{"formula": "added fluorine atom in amorphous WSi2", "case": "in one cell, at the highest saddle of the easiest endless path, with nearby atoms Si 1.76, Si 1.98, W 2.45 Å away, without zero-point energy", "xc": "RPBE on rescaled r²SCAN geometries", "remark": "not checked against measurements; a cell of the glass isn't fully settled; for H in metallic glasses such barriers are mostly above the measured ones; a learned potential made the glass", "permeation activation energy (per atom, referenced to gas-phase F2) [eV]": 0.23, "activation energy for diffusion [eV]": 1.97}
{"formula": "(1,5-cyclooctadiene)(ethylcyclopentadienyl)iridium adsorbed on bare Ir(111)", "case": "non-dissociative adsorption, θ = 0.63 nm⁻²", "xc": "vdW-DF2", "remark": "the same calculation in r2SCAN+rVV10 missed its lab check", "E_slab+ads − E_slab − E_ads,free [eV]": -0.98}
{"formula": "surface decomposition of HN(CH3)2* to N(CH3)2* + H* on the Si termination of tetragonal-phase MoSi2(112)", "xc": "rev-vdW-DF2", "N–H distance in the transition state, breaking bond [Å]": 1.53, "ν‡ (magnitude of the imaginary frequency, fixed slab) [cm⁻¹]": 1054, "total net Bader charge of the adsorbed species in the TS geometry [e]": -0.64, "ZPE correction to the forward barrier [eV]": -0.23}
{"formula": "Al1 N1", "case": "V_{N}–V_{Al}, charge +3, spin 3/2, about Cs symmetry, nucleus: Al with 4 N at 1.87 to 1.89 Å, 1.89 Å from the atom with the most spin, mean of 2 alike, the higher in isotropic coupling's size of 2 such", "xc": "r²SCAN on HSE06 geometries", "remark": "a state with opposed spins is lower; the ground state is unsure", "²⁷Al C_Q [MHz]": 3.91, "spin density integrated over the atom's Voronoi cell [electrons]": -0.003}
{"formula": "gas-phase dissociative ionization e⁻ + MgH(iPr) → Mg(iPr)⁺ + H + 2 e⁻", "xc": "r²SCAN-D4//ωB97X-D3(BJ)", "remark": "not checked against measurements", "E_th (thermochemical, 0 K) [eV]": 9.13}
{"formula": "gaseous Nb(NH2)5⁺", "case": "doublet, cation of: pentaamidoniobium", "xc": "ωB97X-D3(BJ)", "Hirshfeld charge q(Nb) [e]": 0.96, "minimum Hirshfeld fragment charge q(NH₂) of one amido ligand [e]": -0.08, "highest Hirshfeld charge on an NH2 ligand [e]": 0.24, "Hirshfeld N_α − N_β for the Nb atom": -0.02, "lowest Hirshfeld spin population of any NH2 ligand": 0.00, "highest Hirshfeld spin population of any NH2 group": 0.91}
{"formula": "amorphous Ga-Zn mixed oxide with a molar Ga-to-Zn ratio of 1:2", "case": "Ga atom (bonded to 4 O at 1.81 to 1.89 Å) (the lower in coupling of 2 such), no defects, quench #1", "xc": "LAK on r²SCAN geometries", "remark": "such values missed their lab check; a learned potential made the glass; the sign means little, as η is near 1", "quadrupole interaction constant C_Q of the ⁷¹Ga nucleus [MHz]": 9.8}
{"formula": "amorphous In-Zn mixed oxide with a molar In-to-Zn ratio of 1:3", "case": "Zn atom (bonded to 4 O; 3.47 Å from the defect) at an O vacancy (charge 0; the missing O was bonded to 1 In and 3 Zn; nearest metals In at 1.7 Å, Zn at 1.8 Å, Zn at 1.9 Å, Zn at 2.3 Å and Zn at 3.4 Å)", "xc": "HSE06 on r²SCAN geometries", "remark": "such values missed their lab check; a learned potential made the glass; the sign means little, as η is near 1", "C_Q(⁶⁷Zn) [MHz]": -10.5}
{"formula": "first-order saddle point on the gas-phase protolysis pathway from WF6 + N2H4 to W(NH2NH)F5 + HF", "case": "on the singlet surface", "xc": "ωB97X-D3(BJ)", "d(W–F) of the breaking bond [Å]": 2.52, "MBO(W–F) for the breaking bond": 0.24, "d(H–N) of the breaking bond [Å]": 1.55, "MBO(H–N) for the breaking bond": 0.20, "d(W–N) of the forming bond [Å]": 2.06, "Mayer bond order of the forming W-N bond": 1.06}
{"formula": "rutile TiO2 with 1 Ti replaced by Al and 1 interstitial hydrogen in a supercell of 8 formula units", "case": "most stable ordering in the search, (001) layer under +2% equibiaxial strain, P1 phase, a ≤ b along the ideal rutile axes, evaluated for one domain at constant strain and 0 K", "xc": "r²SCAN+rVV10 with PBEsol's Born charges and ε∞", "remark": "this method missed its lab check; r2SCAN+rVV10 missed a lab check of how strain shifts anatase's soft mode; undoped rutile TiO2 comes out much too soft", "polarisation response to a 1 MV/cm field normal to the film, in the more polarisable sense [μC cm⁻²]": 12.39, "energy-storage density W at 1 MV/cm normal to the film in the softer sense [J/cm³]": 6.00}
{"formula": "bare (111) face of copper", "case": "reaction RuO4 → RuO3* + O* at a full inhibitor layer of diethyl sulfide (bound by Et2S → C4H9S* + ½ H2; 2.7 per nm²), less one molecule per cell,, A = 1.48 nm² per cell", "xc": "rev-vdW-DF2//r²SCAN+rVV10", "remark": "not checked against measurements", "reaction energy to the adsorbed products, relative to the separated reactants [eV]": -2.42}
{"formula": "(Zn, Hf)-codoped w-AlN with Zn on 8.33% and Hf on 8.33% of cation sites", "case": "film orientation (0001), +1% biaxial strain, single quasi-random Al40Zn4Hf4N48 supercell, mono-domain", "xc": "r²SCAN+rVV10", "remark": "not checked against measurements", "stiffness coefficient C11 [GPa]": 348, "stiffness coefficient C12 [GPa]": 132, "stiffness coefficient C13 [GPa]": 115, "stiffness coefficient C33 [GPa]": 296, "stiffness coefficient C44 [GPa]": 112}
{"formula": "beta-Ga2O3", "case": "C_{O} defect, charge +3, spin 1/2, on the O site with 3 Ga at a mean 1.91 Å, about C1 symmetry, nucleus: O with 1 C at 1.37 Å and 2 Ga at 1.94 to 2.20 Å, 1.37 Å from the atom with the most spin", "xc": "HSE06 hybrid DFT", "remark": "this charge is never the stable one", "principal component of A(¹⁷O) with the smallest absolute value [MHz]": 5.73, "¹⁷O principal hyperfine coupling constant (middle by magnitude) [MHz]": 7.36, "¹⁷O A-tensor eigenvalue of largest magnitude [MHz]": -38.2, "core-polarisation term of the isotropic ¹⁷O HFCC [MHz]": 10.4}
{"formula": "a-InGaZnO (In:Ga:Zn = 3:1:1)", "case": "In atom (bonded to 6 O at 2.16 to 2.32 Å), no defects, quench #2", "xc": "r2SCAN meta-GGA", "remark": "such values missed their lab check, which had only other elements; a learned potential made the glass; the sign means little, as η is near 1", "C_Q (e²qQ/h) of ¹¹⁵In [MHz]": -149, "asymmetry parameter η of the electric field gradient tensor": 0.93}
{"formula": "a-InGaZnO (In:Ga:Zn = 1:2:1)", "case": "Zn atom (bonded to 3 O; to 4 O without the defect; 1.51 Å from the defect) at an O vacancy (charge 0; the missing O was bonded to 1 Ga and 3 Zn; nearest metals Zn at 1.5 Å, Zn at 1.6 Å, Zn at 1.6 Å, Ga at 2.7 Å and In at 3.5 Å)", "xc": "LAK on r²SCAN geometries", "remark": "such values missed their lab check; a learned potential made the glass; the sign means little, as η is near 1", "C_Q(⁶⁷Zn) [MHz]": 22.0}
{"formula": "clean Si0.75Ge0.25(001)-2×1", "case": "band of the antisymmetric Si-Cl stretch of Cl bonded to Si (one mode per cell) at the reacting site after the step SiH2Cl2(g) → SiHCl2* + H* (at the two atoms of one dimer (bare Si and bare Si)), in-plane cell area of 2.4 nm²", "xc": "DFT (PBEsol)", "remark": "the product may have lower forms", "average length of the stretching bonds [Å]": 2.059}